crystal & symmetry & case & theory & remark & result \\
\hline
Si DB backed by three Si atoms near the Si(001)/Al$_{2}$O$_{3}$ interface & - & 0.5 Å into the Si from interface 2, the lower (001) face of Si against Al2O3, total charge 0, reaction: Si-H + H2O → Si-OH + H2 & r²SCAN+rVV10 & one path at one site in one model; the reactants have a lower arrangement; not checked against measurements & energy of the initial state relative to the neutral passivated site alone and H2O in the gas -0.58 eV \\
amorphous indium zinc oxide with an atomic In:Zn ratio of 2:1 & - & nearest metal to an H on metal at an O vacancy holding two H (charge 0) & LAK on r²SCAN geometries & such values missed their lab check; a learned potential made the glass; some sites include a lasting rearrangement of the glass & size of the quadrupole coupling C_Q of ⁶⁷Zn (mean over 4 sites where that is Zn) 24.6 MHz; size of the quadrupole coupling C_Q of ⁶⁷Zn (lowest of 4 sites where that is Zn) 16.5 MHz; size of the quadrupole coupling C_Q of ⁶⁷Zn (highest of 4 sites where that is Zn) 31.7 MHz; scatter (1σ) of the size of the quadrupole coupling C_Q of ⁶⁷Zn (over 4 sites where that is Zn) 7.2 MHz \\
an O vacancy near the interface of amorphous SiO2 on monolayer MoS2 & - & 4.5 Å into the amorphous SiO2 from interface 1, total charge +1, reaction: Si-H-Si → Si-Si + H on a nearby anion & HISS + transition-state theory with a kT/h prefactor & one path at one site in one model; not checked against measurements & log10 of the zero-point-corrected forward rate per second (at 125 °C) -14.7; log10 of the zero-point-corrected forward rate per second (at 400 °C) -3.2 \\
the reaction Ru(EtCp)2* + H* → Ru(EtCp)* + EtCpH* on Al-terminated RuAl(100) precovered with 13.6 H per nm² & - & 1.61 nm² cell, EtCpH: 1-ethylcyclopentadiene & rev-vdW-DF2 & this method missed its lab check on clean surfaces' barriers; only an estimate, as no saddle converged & activation barrier from the separately adsorbed reactants 1.69 eV \\
uncovered (100) face of Si$_{0.5}$Ge$_{0.5}$, reconstructed into asymmetric dimers with primitive (2×2) periodicity & - & surface Si atom (bonded to Si and 2 Ge, and to Cl of the adsorbate; 0.7 Å below the adsorbate-free surface's top heavy atom) beside intact adsorbed HfCl4, at a coverage of 0.82/nm² & HSE06 ΔSCF on r²SCAN+rVV10 geometries & its lab check passed, but had no case like this; one random arrangement of the alloy & core-level Si 2p3/2 binding energy (from the vacuum level of the adsorbate-free surface, calibrated to one measured line) 104.97 eV; core-level Si 2p3/2 binding-energy shift (relative to the substrate's own line) 0.74 eV \\
elementary step Si$_{3}$H$_{8}$* → SiH$_{3}$SiH$_{2}$SiH$_{2}$* + H* on RuSi(110) (CsCl structure, Ru/Si termination) precovered with 7.2 Cl nm⁻² & - & surface cell area 0.97 nm² & optB88-vdW//rev-vdW-DF2 & the same calculation in rev-vdW-DF2 missed its lab check on clean surfaces' barriers; the barrier may be too high, as the path starts above the reactants' lowest state; the saddle has no imaginary mode on a rigid slab; the surface itself rearranges; the layer rearranges into a higher form than its reference, and a lower one may exist; the clean surface was searched harder than the layer; the saddle is mainly another motion than the bond's breaking & energy of the transition state less that on the clean surface, both relative to the gas 1.81 eV \\
isolated slab of 6 cation layers cleaved from bulk rutile SnO$_{2}$ (P42/mnm) along the (110) plane & - & Al-doped on Sn sites in a 2×1 cell, 2 Al and 1 O vacancy per 43 Å² cell, bare, dopants in the middle layers & PBEsol on r²SCAN+rVV10 geometries & not checked against measurements & solution energy (taking up corundum and giving off rutile SnO2) 0.969 eV per Al; magnitude of the change on doping in the vacuum-level step 0.08 eV \\
aqueous oxidation of the SiH-Si back bond at a corner site of an H-capped Si10 cluster modelling silicon (111), by H$_{2}$O$_{2}$ with NH$_{3}$ & - & 3 additional explicit water molecules, 1 M preassociated etchant, stepwise oxidation & ωB97M-V/SMD//B3LYP-D4 & this method missed its lab check; the change with temperature is unreliable & Gibbs energy barrier at 80 °C (largest rise from the reactants or any minimum reached first) 85.4 kJ/mol; log10 of the Eyring rate per bond in s⁻¹ (80 °C, 1 mol/L of preassociated etchant) 0.2 \\
amorphous gallium zinc oxide with an atomic Ga:Zn ratio of 5:1 & - & Ga atom (bonded to 4 O at 1.82 to 1.92 Å), pristine, quenched model 7 & HSE06 on r²SCAN geometries & such values missed their lab check; a learned potential made the glass & quadrupole coupling C_Q of ⁷¹Ga 19.0 MHz \\
β-Si$_{3}$N$_{4}$(0001) slab with 6.0 F and 6.0 NH per nm² on its surface & - & C atom (in CH3; bonded to 3 H, and to Si of the surface) of reacted HfCp2Me2 (split into C11H13FHf (with F from the slab, with no bond to the surface) and CH3 (on Si)), at a coverage of 0.67/nm² & HSE06 ΔSCF on r²SCAN+rVV10 geometries & its lab check passed, but had no case like this; other products may be lower & core-level C 1s binding energy (from the vacuum level of the adsorbate-free surface, calibrated to one measured line) 289.42 eV \\
monoclinic HfO2 & P21/c & C on O's site next to Lu on Hf's site, charge +2, spin 1/2, on the O site with 3 Hf at a mean 2.08 Å, about C1 symmetry, nucleus: O with 1 C at 1.37 Å, 1 Hf at 2.13 Å and 1 Lu at 2.28 Å, 1.37 Å from the atom with the most spin & HSE & - & principal ¹⁷O hyperfine value (smallest in size) 6.27 MHz; principal ¹⁷O hyperfine value (middle in size) 8.02 MHz; principal ¹⁷O hyperfine value (largest in size) -57.0 MHz; core-polarization part of the isotropic ¹⁷O hyperfine coupling 16.5 MHz \\
vacant Si site near the boundary between Si$_{2}$N$_{2}$O and a Si(001) substrate & - & Si side of interface 2, 3.5 Å in, site bound to 4 Si & TASK & one site in one model; a nearby site is lower; a lower state of another sort isn't counted; includes a wider rearrangement of the stack; its rebonding leaves an atom further out short of a bond; not converged with the cell's size; the same calculation in HSE06 missed its lab check & transition level above valence band of Si (+1/0) 0.25 eV \\
Si vacancy near the relaxed Si$_{0.75}$Ge$_{0.25}$(001)/SiO$_{2}$ interface & - & 7.9 Å deep in Si$_{0.75}$Ge$_{0.25}$ from interface 1, site coordinated by 1 Ge and 3 Si & TASK & one site in one model; shallow levels aren't counted; the defect moves or rebonds away from this site & stable charge with the Fermi level at the VBM of Si0.75Ge0.25 0.00 e; stable charge with the Fermi level at the CBM of Si0.75Ge0.25 -2 e \\
4H-CSi & - & Ca atom occupying a Si lattice site, 4H polytype, charge -1, spin 1/2, on the quasi-cubic site of Si, about Cs symmetry, nucleus: Si with 4 C at 1.85 to 1.89 Å, 4.44 Å from the atom with the most spin, mean of 2 alike & HSE & rough, as it's sensitive to the k-mesh; the isotropic part lacks core polarization & principal ²⁹Si hyperfine value (smallest in size) -0.32 MHz; principal ²⁹Si hyperfine value (middle in size) -0.49 MHz; principal ²⁹Si hyperfine value (largest in size) -7.97 MHz \\
H_O (one H on an O site) in amorphous In-Sn-Zn oxide with In:Sn:Zn = 3:1:2 & - & - & r²SCAN & a learned potential made the glass; not checked against measurements; only 6 of 12 sites gave a value; in r2SCAN it would probably ionise first at some sites & standard deviation over sites of the lowest single-hop barrier (charge +1, H moves among the metals) 0.61 eV \\
amorphous indium zinc oxide with an atomic In:Zn ratio of 1:5 & - & O atom (neighbours Zn at 1.90 Å (which has 4 O), Zn at 1.92 Å (4 O), Zn at 2.00 Å (3 O), Zn at 2.00 Å (4 O); 2.61 Å from the defect) at an O vacancy (charge 0; the missing O was bonded to 4 Zn; nearest metals Zn at 1.6 Å, Zn at 1.7 Å, Zn at 1.8 Å, Zn at 2.5 Å and In at 3.0 Å) & LAK with a full core hole on r²SCAN geometries & such values missed their lab check; a learned potential made the glass; it may ionize in a larger cell & shift of the onset of the O K-edge absorption (relative to the same atom without the defect) 0.02 eV; shift of the centroid of the O K-edge absorption (relative to the same atom without the defect) -0.18 eV \\
HF-mediated Zr–O bond scission in the ZrO$_{2}$ model cluster Zr(OH)$_{3}$-OZr(OH)$_{3}$ in water & - & 6 additional explicit H₂O, etchant at 1 mol L⁻¹, path starting with binding of the new group at the metal center & PBE0-D3(BJ)/SMD//B3LYP-D4 & this method missed its lab check; the vibrations don't confirm a saddle; the metal has fewer neighbors than in many solids, so may react far more easily than its film; the metal may hold too few waters; ωB97M-V's barriers on metals are below measured ones; forms with a further bridge, which can be much lower, were left out & Gibbs energy barrier at 25 °C (largest rise from the reactants or any minimum reached first) 38.5 kJ/mol; log10 of the Eyring rate per bond in s⁻¹ (25 °C, 1 mol/L of etchant) 6.0 \\
indium phosphide InP & F$\bar{4}$3m, cubic & ordered Mn-for-In substitution (1 per 8 In sites), charge-neutral In$_{7}$MnP$_{8}$ cell with F$\bar{4}$3m symmetry & GGA-PBEsol & - & mean lattice constant a (of the host's cell) 5.812 Å \\
aqueous conversion of [Co(C6H5N3)(OH)(H2O)4]²⁺ (octahedral, singlet, ligand bound by 1 ring N, protonated at ring N) to [Co(C6H4N3)(H2O)5]²⁺ (octahedral, quintet, ligand bound by 1 ring N) & - & balanced by liquid water; ligand, in any protonation state: benzotriazole & ωB97M-V/SMD//B3LYP-D4 with no outer waters & not checked against measurements & standard Gibbs energy change at 25 °C -21.8 kJ/mol \\
cadmium telluride CdTe & F$\bar{4}$3m, cubic & Na_Cd substitutional defect at a 30° Shockley partial with Te core, b = 1/6⟨112⟩, ξ ∥ ⟨110⟩, slip plane (111), lowest-energy core configuration found, one defect every 18.5 Å along the line & r²SCAN & - & distance from Na to its nearest atom (at the core, charge +1) 2.98 Å; Löwdin charge of Na (at the core, charge +1) 0.62 e; distance of its best site from the core's centre (charge +1) 4.1 Å; excess Voronoi volume of its best site in the clean core (charge +1) -0.9 % \\
2H-AlN & - & Hf atom occupying an Al lattice site next to a H interstitial defect, charge +1, spin 1/2, about Cs symmetry, nucleus: Al with 4 N at 1.88 to 1.90 Å, 4.06 Å from the atom with the most spin & HSE & this charge is never the stable one; the isotropic part lacks core polarization & principal ²⁷Al hyperfine value (smallest in size) 17.7 MHz; principal ²⁷Al hyperfine value (middle in size) 17.8 MHz; principal ²⁷Al hyperfine value (largest in size) 24.5 MHz \\
Co(C$_{3}$H$_{4}$N$_{2}$)$_{3}$(H$_{2}$O)$_{3}$²⁺ (aq) & - & octahedral, quartet, ligand bound by 3 ring N, protonated at ring N ×3; ligand, in any protonation state: imidazole & B3LYP-D4/C-PCM with no outer waters & - & shortest bond length from Co to the ligand's ring N 2.087 Å; longest bond length from Co to the ligand's ring N 2.095 Å; shortest bond length from Co to water 2.219 Å; longest bond length from Co to water 2.228 Å \\
amorphous GeSe & - & reaction Ge-Se + CH3OH → Ge-OCH3 + H-Se of one molecule with one Ge-Se bond, at one 2.36 Å bond picked for a low transition state, with the attacked Ge bonded to 4 Se, and the leaving Se to 2 Ge at an angle of 97° to the bond, with the molecule beside it, before it reacts & r²SCAN+rVV10 & a learned potential made the glass & Bader charge of the attacked Ge 0.96 e; Bader charge of the leaving Se -0.50 e; Bader charge of the molecule's O -1.20 e; Bader charge of the transferred H 0.60 e \\
bare Ge(100), with buckled dimers (p(2×2)) & - & Ta atom (in C8H24N4Ta; bonded to 4 N, and to Ge of the surface) of reacted Ta(NMe2)5 (split into C8H24N4Ta (on Ge) and C2H6N (on Ge)), coverage 0.78 per nm² & r²SCAN on r²SCAN+rVV10 geometries & other products may be lower; less sure, as electrons probably drifted into a level that the hole pulls down & Bader charge of Ta (with the core hole, counting its charge) 1.96 e; adsorbate's gain of Bader electrons with the core hole (which overstates the charge transfer) 0.50 \\
B1 MgO & - & B atom occupying a Mg lattice site next to a N atom occupying an O lattice site, charge -1, spin 1/2, about Cs symmetry, nucleus: N with 1 B at 1.42 Å and 5 Mg at 2.09 to 2.21 Å, part of the defect, 1.42 Å from the atom with the most spin & DD-PBE0 on HSE06 geometries & this charge is never the stable one & isotropic ¹⁴N hyperfine coupling a 22.8 MHz; axial ¹⁴N hyperfine coupling b (A∥ = a + 2b) 3.27 MHz; quadrupole coupling eQVzz/h of ¹⁴N -1.03 MHz; net spin on the atom (in its Voronoi cell) 0.046 electrons \\
(100) surface of β-ZrF$_{4}$ & - & reaction Zr(CH3COO)2* + F* + CH3COOH(g) → Zr(CH3COO)3* + HF(g) at a top Zr atom (originally bonded to 6 F), 1.54 nm² surface cell & HSE06-D3(BJ)//r²SCAN+rVV10 & not checked against measurements & reaction energy of the ligand's uptake -0.28 eV \\
H-terminated Si(100)-(2×1) with one H per dimer atom & - & reaction Si-H* + Al(NMe2)3 → Si-Al(NMe2)2* + HNMe2 (ligand exchange on a hydrogen-ended surface), 1.18 nm² supercell & r²SCAN+rVV10 & - & H-N distance at the transition state (a bond that the reaction forms) 1.28 Å; Al-Si distance at the transition state (a bond that the reaction forms) 3.51 Å; Si-H distance at the transition state (a bond that the reaction breaks) 1.89 Å; Al-N distance at the transition state (a bond that the reaction breaks) 1.86 Å; lower bound on the transition state's imaginary frequency 877 cm-1 \\
α-cristobalite SiO$_{2}$(101) with 4.9 Q³ silanols/nm² & - & Ga atom (in C2H7GaN; bonded to N and C, and to 2 O of the surface) of the adsorbed product of the step O-GaEt2* + NH3 → O-GaEt(NH2)* + C2H6 (earlier: GaEt3 binds at O-H and loses Et as C2H6), at a coverage of 0.61/nm² & r²SCAN ΔSCF on r²SCAN+rVV10 geometries & not checked against measurements; the product may have lower forms & core-level Ga 2p3/2 binding-energy shift (relative to Ga bonded to 3 C in gaseous GaEt3) 0.76 eV; initial-state part of the Ga 2p3/2 shift (relative to Ga bonded to 3 C in gaseous GaEt3) 0.98 eV; final-state (screening) part of the Ga 2p3/2 shift (relative to Ga bonded to 3 C in gaseous GaEt3) -0.22 eV \\
amorphous 2:1:1 indium-gallium-zinc oxide & - & hydroxyl's O at interstitial H (charge +1) & LAK with a full core hole on r²SCAN geometries & such values missed their lab check; a learned potential made the glass; some sites aren't minima in HSE06; some sites include a lasting rearrangement of the glass & onset of the O K-edge absorption (where the cross-section reaches 0.25 Mb, with 1 eV broadening, calibrated to ZnO's measured peak, mean over the 4 sites where it's bonded to 1 In, 1 Ga and 1 Zn) 533.77 eV; onset of the O K-edge absorption (where the cross-section reaches 0.25 Mb, with 1 eV broadening, calibrated to ZnO's measured peak, mean over the 3 sites where it's bonded to 1 In and 2 Zn) 533.72 eV; centroid of the O K-edge absorption (over 528 to 548 eV, with 1 eV broadening, calibrated to ZnO's measured peak, mean over 33 sites) 539.35 eV; centroid of the O K-edge absorption (over 528 to 548 eV, with 1 eV broadening, calibrated to ZnO's measured peak, lowest of 33 sites) 538.74 eV; centroid of the O K-edge absorption (over 528 to 548 eV, with 1 eV broadening, calibrated to ZnO's measured peak, highest of 33 sites) 540.15 eV; scatter (1σ) of the centroid of the O K-edge absorption (over 33 sites) 0.33 eV \\
polar orthorhombic (Pca21) Hf0.5Zr0.5O2 with N on 3.12% of the anion sites and compensating vacancies on 1.56% of the O sites & - & (111) film at +2% biaxial strain, one quasi-random Hf16Zr16O61N2 cell & HSE06 on r²SCAN+rVV10 geometries & not checked against measurements & theoretical band gap (counting any defect levels) 4.63 eV \\
a single Zr adatom at an A step (with a square microfacet) of Pt(111) & - & - & transition-state theory on PBEsol & the same calculation in r2SCAN+rVV10 missed its lab check on barriers; the adatom is metastable, as it's lower once it enters or rearranges the surface & rate per path of hopping on the terrace (25 °C) 3.8e+09 s⁻¹; rate per path of hopping on the terrace (100 °C) 1.5e+10 s⁻¹; rate per path of hopping on the terrace (250 °C) 6.7e+10 s⁻¹ \\
Ga dangling bond with three N back-bonds plus an added H atom near the interface between Si$_{3}$N$_{4}$ and the polar faces of GaN & - & 0.6 Å deep in GaN, interface 1, Ga-face (0001) GaN/Si$_{3}$N$_{4}$ & HSE & one site in one model; the passivant doesn't stay bonded at the defect; the defect moves or rebonds away from this site & net spin moment (charge state -1) 1 μB; largest Hirshfeld spin of one atom, on N (charge state -1) 0.45 μB \\